formula; space group; method; hyperbolic bandwidth [eV]; ⟨ε2^inter⟩ (800–2500 nm)
La5ScAg4; P4/mmm, tetragonal; r2SCAN; 0.00; 39